With r2SCAN+rVV10 on r2SCAN geometries, we obtain for cleavage through a sheet of Hf on Mo sites in the (001) plane of MoSi2 (I4/mmm) (C11b structure, 2.44 Hf per nm² or 1 per 4 primitive cells of the plane, neutral cell, cut between atomic planes 1.33 Å apart, with Si outermost on both sides) (remark: not checked against measurements) a relaxed ΔW_sep per Hf atom (bulk-to-surface E_seg, negative if embrittling) of -1.52 eV, a relative change in relaxed cleavage energy compared with the pristine crystal of -10.9 % and a relaxed work of separation W_sep (both surfaces combined) of 4.88 J/m².